DFT results

amorphous InGaZnO4, O atom (bonded to 1 In, 1 Ga and 2 Zn; 3.12 Å from the defect) at interstitial H (charge -1; as a hydroxyl; nearest metals Zn at 2.4 Å, Zn at 2.4 Å, Zn at 2.4 Å, Zn at 2.9 Å and Zn at 3.0 Å) / LAK on r2SCAN geometries (remark: such values missed their lab check; a learned potential made the glass; metals trap two of the electrons, and in HSE06 such forms are almost never as stable as charge +1; includes a lasting rearrangement of the glass) / quadrupole coupling C_Q of ¹⁷O: -3.51 MHz